According to DFT-r2SCAN, orthorhombic TbCoSi (#62) has a Tb 5d electron count per atom (filled states) of 2.4, a centroid of the occupied Tb 5d PDOS (E_F = 0) of -2.54 eV, a Co 3d electron count per atom (filled states) of 7.9, a centroid of the occupied Co 3d PDOS (E_F = 0) of -1.92 eV, a Si 3p electron count per atom (filled states) of 3.0 and a centroid of the occupied Si 3p PDOS (E_F = 0) of -3.00 eV. According to r²SCAN+rVV10, orthorhombic InP₅ (#26) has an In 5s electron count per atom (filled states) of 1.7, a centre of gravity of the occupied In 5s states with respect to the top of the valence band of -3.49 eV, an In 5p electron count per atom (filled states) of 1.3, a centre of gravity of the occupied In 5p states with respect to the top of the valence band of -4.26 eV, a P 3p electron count per atom (filled states) of 3.3 and a centre of gravity of the occupied P 3p states with respect to the top of the valence band of -4.57 eV.